Calculated properties

- SnHgS3 (space group No. 11), neutral vacant S site (Va_S): HSE06+D3 vacancy-induced Δμ_tot 0.00 Bohr magnetons
- Ga16Ir7Sc6 (space group No. 225), neutral vacant Ga site (Va_Ga): DFT-r2SCAN vacancy-induced Δμ_tot 0.00 Bohr magnetons